Calculated properties

Q: What does scalar-relativistic PBE0 give for an isolated O⁰–Hf⁰ atom pair (lowest electronic state found, relative to the separate atoms) (remark: not checked against measurements; lacks spin-orbit coupling, which matters here)?
A: The interaction energy (0.8 Å apart) is 141.5 eV, the interaction energy (0.9 Å apart) is 79.03 eV, the interaction energy (1 Å apart) is 43.61 eV, the interaction energy (1.1 Å apart) is 22.36 eV, the interaction energy (1.2 Å apart) is 9.222 eV and the interaction energy (1.3 Å apart) is 1.094 eV.

Task: estimate the scalar-relativistic Hartree-Fock result for an isolated C⁰–Cd⁰ atom pair (lowest electronic state found, relative to the separate atoms) (remark: not checked against measurements).
Answer: interaction energy (0.15 Å apart) 9491.0 eV, interaction energy (0.2 Å apart) 5582.6 eV, interaction energy (0.25 Å apart) 3502.8 eV, interaction energy (0.3 Å apart) 2293.9 eV, interaction energy (0.35 Å apart) 1568.8 eV and interaction energy (0.4 Å apart) 1118.3 eV

Task: estimate the scalar-relativistic Hartree-Fock result for an isolated pair of neutral H and Ar atoms (lowest electronic state found, relative to the separate atoms) (remark: not checked against measurements).
Answer: interaction energy (1.2 Å apart) 4.455 eV, interaction energy (1.3 Å apart) 3.491 eV, interaction energy (1.4 Å apart) 2.734 eV, interaction energy (1.5 Å apart) 2.137 eV, interaction energy (1.6 Å apart) 1.665 eV and interaction energy (1.8 Å apart) 0.997 eV

Task: estimate the scalar-relativistic Hartree-Fock result for an isolated Na⁰–Ge⁰ atom pair (lowest electronic state found, relative to the separate atoms) (remark: not checked against measurements).
Answer: interaction energy (0.15 Å apart) 11675.0 eV, interaction energy (0.2 Å apart) 6741.5 eV, interaction energy (0.25 Å apart) 4300.9 eV, interaction energy (0.3 Å apart) 2818.9 eV, interaction energy (0.35 Å apart) 1912.6 eV and interaction energy (0.4 Å apart) 1338.6 eV